single N-for-O substitution in a low-density model of amorphous InGaZnO4 at 5.24 g/cm³, charge -1, as a nitride ion, with N bonded to Ga at 1.91 Å, Zn at 1.92 Å, In at 2.16 Å, In at 2.46 Å; r²SCAN (remark: a learned potential made the glass); highest harmonic LVM wavenumber of the defect in a rigid host: 641 cm⁻¹; atoms-in-molecules (AIM) charge on that nitrogen atom: -1.53 e
alpha-quartz O2Si [P3_221], carbon–phosphorus defect pair (C_{Si}–P_{Si}), charge +1, C1 symmetry, local vibrational mode: the 3rd highest of 4, mainly a stretch of O-P; HSE06 at r2SCAN's lattice (remark: its lab check passed, but had no case like this); harmonic vibrational frequency: 1323 cm⁻¹